Simulation summary

Crystal	Symmetry	Case	Functional	Remark	Result
gallium nitride	-	V_Ga-O_N pair, charge +1, spin 3/2, about Cs symmetry, nucleus: Ga with 4 N at 1.93 to 1.95 Å, 1.93 Å from the atom with the most spin	PBEsol on HSE06 geometries	a state with opposed spins is lower; the ground state is unsure	quadrupole coupling eQVzz/h of ⁶⁹Ga 10.4 MHz; net spin on the atom (in its Voronoi cell) -0.001 electrons
monoclinic gallium oxide	-	O_i-Al_Ga pair, charge +1, spin 1/2, on the Ga site with 6 O at a mean 2.00 Å, about C1 symmetry, nucleus: Ga with 4 O at 1.79 to 2.06 Å, 2.41 Å from the atom with the most spin	PBEsol on HSE06 geometries	-	quadrupole coupling eQVzz/h of ⁶⁹Ga 73.0 MHz; net spin on the atom (in its Voronoi cell) -0.001 electrons
InGaZnO4	P2/m	Tc incorporated on the Ga sublattice, Ga and Zn ordered in rows, charge +3, spin 1/2, about Cs symmetry, nucleus: Ga with 5 O at 1.84 to 2.09 Å, 3.44 Å from the atom with the most spin, mean of 2 alike	HSE06	-	quadrupole coupling eQVzz/h of ⁶⁹Ga 44.2 MHz; field-gradient asymmetry η 0.41; net spin on the atom (in its Voronoi cell) 0.001 electrons